Calculated properties

With PBEsol, we obtain for orthorhombic Sn2SrBa3O8 (Amm2, No. 38) (remark: doubtful) a harmonic average of the effective mass of holes over crystal directions of 1.417 m0.

With PW91, we obtain for Al4Sb3Bi (P-4m2) a harmonic average of the effective mass of holes over crystal directions of 0.110 m0.

Calculations on tetragonal AgLi5O2S (P4/mmm, No. 123) (under uniaxial strain of +0.75% in the [100] direction) with PBE yield a harmonic average of the effective mass of holes over crystal directions of 1.152 m0.

Calculations on Ga4Al2PAs5 (Cm) (+3% biaxial strain in the (100) plane) with PW91 (remark: doubtful: the gap is so narrow that the bands may be inverted) yield a harmonic average of the effective mass of holes over crystal directions of 0.120 m0.

With PBE, we obtain for monoclinic TaPb2LaO6 (C2/m, No. 12) a harmonic average of the effective mass of holes over crystal directions of 0.838 m0.

With RPBE, we obtain for rhombohedral AlInMg3O6 (R3m, No. 160) (remark: doubtful) a harmonic average of the effective mass of holes over crystal directions of 2.286 m0.

With PBE, we obtain for tetragonal ZrPbO2Se (P4/mmm, No. 123) (under an applied pressure of 15 GPa) (remark: doubtful: the cell may not be fully relaxed) a harmonic average of the effective mass of holes over crystal directions of 0.153 m0.

With PBE, we obtain for Ba3Ti2SnO9 (Cm) (on the lattice of Pb3Ti2SnO9) (remark: doubtful) a harmonic average of the effective mass of holes over crystal directions of 1.491 m0.

Calculations on tetragonal SnPbO2 (P4mm, No. 99) (under uniaxial strain of -1% in the [001] direction) with PBE+D3(BJ) yield a harmonic average of the effective mass of holes over crystal directions of 2.257 m0, an E_strain of 0.311 meV/atom and a uniaxial tensile stress (negative in compression) of -0.303 GPa.

With rSCAN, we obtain for Sr4GeSeTe4 (R3m) a harmonic average of the effective mass of holes over crystal directions of 0.545 m0.

With LDA, we obtain for tetragonal BiOI (P4/nmm) a harmonic average of the effective mass of holes over crystal directions of 0.599 m0.

With r²SCAN+rVV10, we obtain for B2NP (P-4m2) a harmonic average of the effective mass of holes over crystal directions of 0.276 m0.

Calculations on orthorhombic AlB7N8 (Cmm2, No. 35) (uniaxially strained by -1.5% along [100], zero transverse strain) with PBE+D3(BJ) yield a harmonic average of the effective mass of holes over crystal directions of 1.264 m0, an E_strain of 5.295 meV/atom and a uniaxial tensile stress (negative in compression) of -11.89 GPa.

Calculations on cubic ceria with MS2 yield a harmonic average of the effective mass of holes over crystal directions of 1.371 m0.

With PBEsol, we obtain for monoclinic SiCO4 (P2, No. 3) a harmonic average of the effective mass of holes over crystal directions of 3.936 m0.

Calculations on w-boron nitride with PBE yield a harmonic average of the effective mass of holes over crystal directions of 0.694 m0.

Calculations on cubic K2SiF6 (Fm-3m) (+0.8% uniaxial strain along [001]) with r²SCAN+D3(BJ) (remark: doubtful) yield a harmonic average of the effective mass of holes over crystal directions of 6.482 m0.

With PBEsol, we obtain for a freestanding sheet of zirconium nitride bromide (under an in-plane biaxial strain of +1%) a harmonic average of the effective mass of holes over crystal directions of 1.732 m0, an E_strain of 2.277 meV/atom and an average in-plane stress (tensile positive) of 2.128 N/m.

With PBEsol+D3, we obtain for rhombohedral Zn4MgS4Se (R3m, No. 160) (+1.5% equibiaxial strain in (10-10)) a harmonic average of the effective mass of holes over crystal directions of 0.419 m0, an E_strain of 3.456 meV/atom and an avg. in-plane stress (+ = tension) of 1.778 GPa.

With PBE, we obtain for trigonal AlGaIn2N4 (P3m1, No. 156) (+0.5% equibiaxial strain in (0001)) a harmonic average of the effective mass of holes over crystal directions of 0.299 m0.

With PBE, we obtain for YBiO2Te (I4mm) a harmonic average of the effective mass of holes over crystal directions of 0.376 m0.

Calculations on monoclinic Ga2InAlO6 (Cm, No. 8) with PBE (remark: doubtful) yield a harmonic average of the effective mass of holes over crystal directions of 0.788 m0.

With PBE+D3(BJ), we obtain for monoclinic PtZrS4 (P2/m, No. 10) (under uniaxial strain of -1.5% in the [010] direction) a harmonic average of the effective mass of holes over crystal directions of 0.535 m0, an E_strain of 2.181 meV/atom and a uniaxial tensile stress (negative in compression) of -2.259 GPa.

With PBEsol, we obtain for tetragonal TiZrBa2O6 (P4/mmm, No. 123) (remark: doubtful) a harmonic average of the effective mass of holes over crystal directions of 1.276 m0.

Calculations on tetragonal scandium tantalate (P-4m2, No. 115) (keeping the AlTaO4 lattice) with PBEsol yield a harmonic average of the effective mass of holes over crystal directions of 1.040 m0.

With rev-vdW-DF2, we obtain for ScAlN2 (R-3m) (+1% biaxial strain in the (10-10) plane, other dimensions held) a harmonic average of the effective mass of holes over crystal directions of 0.482 m0, an E_strain of 3.384 meV/atom and an avg. in-plane stress (+ = tension) of 5.375 GPa.

With PBE, we obtain for MgSnN2 (P-4m2) (remark: doubtful) a harmonic average of the effective mass of holes over crystal directions of 0.320 m0.

With PBEsol, we obtain for trigonal Al5Ga5C6N2 (P3m1, No. 156) a harmonic average of the effective mass of holes over crystal directions of 0.507 m0.

With PBEsol, we obtain for monoclinic SiGe3O8 (C2, No. 5) (under uniaxial strain of +3% in the [100] direction) (remark: doubtful) a harmonic average of the effective mass of holes over crystal directions of 2.784 m0.

With PBEsol, we obtain for tetragonal HfZn4SiO8 (I-4, No. 82) (remark: doubtful) a harmonic average of the effective mass of holes over crystal directions of 3.402 m0.

With PBEsol, we obtain for GaAl2B2As5 (Imm2) (-2% uniaxial strain along [100]) (remark: doubtful: the gap is so narrow that the bands may be inverted) a harmonic average of the effective mass of holes over crystal directions of 0.229 m0.

With r2SCAN, we obtain for cuprite cuprous oxide (-1.2% equibiaxial strain in (110)) a harmonic average of the effective mass of holes over crystal directions of 0.431 m0, an E_strain of 0.568 meV/atom and an avg. in-plane stress (+ = tension) of -0.514 GPa. As measured, unstrained Cu2O (Pn-3m) has a hole mass of 0.7 m_e.